Simulation summary

At the TM level, trigonal Al₆SSe₃Te₂ (P3m1) ((0001) biaxial strain, ε = -2%) shows an effective mass of electrons of 0.51 m_e.
According to DFT-r2SCAN, orthorhombic AlGaIn₂Sc₈ (Imm2) ((100) biaxial strain, ε = +4.5%) has a V/N of 23 Å³ per atom.
According to MGGAC, trigonal C₆Si₃TaTi₂ (P3m1) has a calculated VBM–CBM gap of 0.0 eV.
According to DFT-HSE06, tetragonal Cd₆InSb (I4/mmm) has a calculated VBM–CBM gap of 0.0 eV.
Measurements on unstrained SnO2 (P42/mnm) find a band gap of 3.6 eV (bulk). At the DFT-r2SCAN level, cassiterite (stannic oxide) ((100) biaxial strain, ε = -3%) shows a calculated smallest direct gap of 2.189 eV.
According to BLYP, LiLuRhSb (F-43m) has a G_H of 36.72 GPa, a Young's modulus (Voigt–Reuss–Hill average) of 96.75 GPa, an elastic stiffness constant C11 of 118.2 GPa, an elastic stiffness constant C12 of 73.31 GPa, an elastic stiffness constant C44 of 51.10 GPa and a ν_H of 0.317.
According to DFT-r2SCAN, tetragonal Co₃Mn₂NiPd₂ (P4̄m2) has a density of states within about 0.2 eV of the Fermi energy of 0.604 states/eV per atom, a spin polarization near the Fermi level of -52.97 % and a highest spin magnetic moment among all atomic sites of 3.860 Bohr magnetons.
According to vdW-DF2, orthorhombic Br₃K₂Tl (Immm) has a B_0 of 18 GPa.
According to MACE-MPA-0 (machine-learned potential), tetragonal GaGeLiO₄ (I4̄) has an elastic stiffness constant C44 of 52.86 GPa, a ν_H of 0.244, a speed of sound (longitudinal, polycrystalline) of 5.103 km/s, a polycrystalline transverse sound velocity of 2.969 km/s and a Debye temperature derived from elastic moduli of 415.2 K.
At the DFT-PBEsol level, monoclinic Ag₂BiO₄Sb (C2) (remark: doubtful) shows a direction-averaged optical dielectric constant of 6.262 and a long-wavelength index of refraction (isotropic average) of 2.502.
In experiments on In0.4Ga0.6P (alloy, F-43m), the optical gap is 1.85 eV (continuous film 3-3.5 nm thick on GaP(111), ion-implanted and annealed, light absorption edge extrapolation). At the vdW-DF-cx level, monoclinic ordered In₀.₄Ga₀.₆P (Cm) (uniaxially strained by +1.2% along [010]) shows a calculated smallest direct gap of 1.195 eV.
According to DFT-HSE06, trigonal Cu₇MgS₅Se₃ (P3m1) has a density of states within about 0.4 eV of the Fermi energy of 0.611 states/eV per atom.
At the HISS level, LaNiO2 (P4/mmm) (remark: doubtful) shows a B_0 of 161 GPa.
At the rev-vdW-DF2 level, orthorhombic CoRuSi₃V (Pmm2) shows a calculated VBM–CBM gap of 0.0 eV.
At the DFT-r2SCAN level, Ti5NbIr6 (Immm) shows a Debye temperature derived from elastic moduli of 357.1 K.
At the SevenNet-l3i5 (machine-learned potential) level, tetragonal Cr₂IrRhZr₄ (P4/mmm) shows a G_H of 17.47 GPa, a Young's modulus (Voigt–Reuss–Hill average) of 50.35 GPa, an elastic stiffness constant C11 of 172.3 GPa, an elastic stiffness constant C12 of 140.3 GPa, an elastic stiffness constant C13 of 119.8 GPa and an elastic stiffness constant C33 of 176.4 GPa.
At the DFT-PBEsol level, TaZnAl2 (P4/mmm) shows a calculated VBM–CBM gap of 0.0 eV.
According to MEAM (force field), rhombohedral Co₂FeNi₂ (R3m) has a lowest zone-center optical phonon frequency (negative if imaginary) of 85.12 cm⁻¹.
At the DFT-PBEsol level, hexagonal CoGa₄RuSc₃ (P6̄) ((0001) biaxial strain, ε = -2.4%) shows a density of states within about 0.2 eV of the Fermi energy of 0.592 states/eV per atom, a strain energy per atom of 10.85 meV/atom and a mean in-plane normal stress in the tension-positive convention of -4.259 GPa.
At the PET-MAD-S 1.6 (machine-learned potential) level, Al3B5N5P3 (P3m1) (remark: doubtful: it includes the strain energy of another functional's geometry) shows an E_f of -0.3 eV/atom.
According to MACE-MPA-0 (machine-learned potential), hexagonal InIr₂Y (P6₃/mmc) has an elastic stiffness constant C44 of 52.11 GPa, a ν_H of 0.358, a speed of sound (longitudinal, polycrystalline) of 3.888 km/s, a polycrystalline transverse sound velocity of 1.827 km/s and a Debye temperature derived from elastic moduli of 225.5 K.
According to DFT-HSE06, HfZr4In (Cmmm) has a V/N of 23 Å³ per atom.
According to DFT-HSE06, rhombohedral Al₄As₂NSb (R3m) has a density of states within about 0.2 eV of the Fermi energy of 0.067 states/eV per atom.
According to DFT-r2SCAN, orthorhombic AuBi₄Pd₅ (Immm) has a density of states within about 0.2 eV of the Fermi energy of 0.444 states/eV per atom.
According to DFT-PBEsol, alpha-alane (AlH₃) has a harmonic mean of the directional hole effective masses of 0.989 m_e.
At the DFT-r2SCAN level, tetragonal AuInNi₂ (P4/mmm) shows a B_0 of 164 GPa.
At the DFT (LDA) level, tetragonal CMn₂Si₂Ta₂ (I4/mmm) shows a density of states within about 0.2 eV of the Fermi energy of 0.755 states/eV per atom, a spin polarization near the Fermi level of -23.12 % and a highest spin magnetic moment among all atomic sites of 0.412 Bohr magnetons.
At the SCAN level, cubic AlIr (P2₁3) shows a V/N of 14 Å³ per atom.
According to DFT-PBEsol, tetragonal As₃Be₄Cs (P4/mmm) has a V/N of 18 Å³ per atom.
According to rVV10, triclinic C₁₆H₁₀ZnN₄O₂ (P1̄) has a lowest zone-center optical phonon frequency (negative if imaginary) of -98.91 cm⁻¹.
At the MS2 level, rhombohedral InNTi₂ (R3m) shows a density of states within about 0.2 eV of the Fermi energy of 0.555 states/eV per atom and an avg. Fermi velocity v_F of 2.845 10⁵ m/s.
According to PET-OMat-S (machine-learned potential), stannite-type silver zinc tin sulfide has an E_f of -0.4 eV/atom.